DFT results

[AM05] Pd3In7 (space group Im-3m), antimony replacing palladium, 1 out of 12 (remark: doubtful: it includes the strain energy of another functional's geometry): substitution energy E_sub = 2.4 eV
[DFT-HSE06] wolframite-type ScTaO4 (space group P2/c), Cr substituting for Sc, 1 in 4: substitution energy E_sub = 4.0 eV
[PET-OMAD-S (machine-learned potential)] In5S8 (space group I-4m2), germanium replacing indium (4-fold site), 1 out of 10: substitution energy E_sub = 0.2 eV
[optB88-vdW] Mg2ScZn (space group P4mm), aluminum replacing zinc, 1 out of 8 (remark: doubtful: it includes the strain energy of another functional's geometry): substitution energy E_sub = 0.1 eV
[DFT-r2SCAN] In2AlSb3 (space group P1), selenium replacing antimony (next to 3 Al, 1 In and 2 Sb), 1 out of 18 (remark: doubtful: it includes the strain energy of another functional's geometry): substitution energy E_sub = -0.6 eV
[DFT-r2SCAN] SrCu2O3 (space group Cmmm), hafnium replacing copper, 1 out of 12 (remark: doubtful: two programs disagree under PBEsol): substitution energy E_sub = -6.2 eV
[DFT (LDA)] InGaAlSb3 (space group P3m1), mercury replacing indium (site 1 of 2), 1 out of 6 (remark: doubtful: it includes the strain energy of another functional's geometry): substitution energy E_sub = 0.6 eV
[DFT-r2SCAN] TiMo3Se8 (space group P-6m2), iodine replacing selenium (site 2 of 4), 1 out of 24 (remark: doubtful: it includes the strain energy of another functional's geometry): substitution energy E_sub = 1.6 eV
[DFT-PBEsol] Fe3Sn2Ge (space group P6/mmm), arsenic replacing germanium, 1 out of 6 (remark: not the ground state): substitution energy E_sub = 0.3 eV
[DFT-r2SCAN] V3B2 (space group P4/mbm), Y substituting for V (12-fold site), 1 in 18 (remark: doubtful: it includes the strain energy of another functional's geometry): substitution energy E_sub = 5.1 eV
[r²SCAN+rVV10] V4Ru3Co (space group P4/mmm), iron replacing ruthenium (8-fold site), 1 out of 12: substitution energy E_sub = 0.4 eV
[BEEF-vdW] PdNiGe (space group P4/nmm), molybdenum replacing nickel, 1 out of 8 (remark: doubtful: it includes the strain energy of another functional's geometry): substitution energy E_sub = 2.1 eV
[DFT-PBEsol] Na2MnTeO6 (space group R3), selenium replacing oxygen (3-fold site), 1 out of 24: substitution energy E_sub = 3.3 eV
[DFT-r2SCAN] CaLaPd5P2 (space group P4/mmm), barium replacing calcium, 1 out of 4: substitution energy E_sub = 1.3 eV
[DFT-HSE06] LaPt4Ga6 (space group P-6m2), gold replacing platinum (8-fold site), 1 out of 12: substitution energy E_sub = 1.2 eV
[PET-OMAD-S (machine-learned potential)] Pb6SSeTe4 (space group P1), tin replacing lead (next to 2 S and 4 Te), 1 out of 18 (remark: doubtful): substitution energy E_sub = 0.2 eV
[SevenNet-0 (machine-learned potential)] V4InC2As (space group P-6m2), titanium replacing vanadium (site 2 of 2), 1 out of 16: substitution energy E_sub = -0.8 eV
[PET-OMat-S (machine-learned potential)] inverse Heusler Fe2CoGe, molybdenum replacing cobalt, 1 out of 8: substitution energy E_sub = 1.2 eV
[DFT-PBEsol] Fe4Al3B2 (space group P4/mmm), tin replacing aluminum (next to 2 Al, 4 B and 8 Fe), 1 out of 12: substitution energy E_sub = 3.1 eV
[DFT-r2SCAN] SnSb2Te4 (space group R-3m), vanadium replacing antimony, 1 out of 8 (remark: doubtful: it includes the strain energy of another functional's geometry): substitution energy E_sub = -0.8 eV
[DFT (LDA)] Ga6N2PAs3 (space group P1), carbon replacing nitrogen (site 2 of 2), 1 out of 4 (remark: doubtful: it includes the strain energy of another functional's geometry): substitution energy E_sub = 2.1 eV
[DFT-HSE06] Sr3Ga2Sn3 (space group P21/m), zinc replacing tin (9-fold site), 1 out of 12: substitution energy E_sub = 0.7 eV
[r²SCAN+rVV10] In5AlP4As2 (space group Pm), tin replacing aluminum, 1 out of 4 (remark: doubtful): substitution energy E_sub = 1.9 eV
[N12] GeBi4Se7 (space group P-3m1), Sn substituting for Bi (site 2 of 2), 1 in 12 (remark: doubtful: it includes the strain energy of another functional's geometry): substitution energy E_sub = 0.3 eV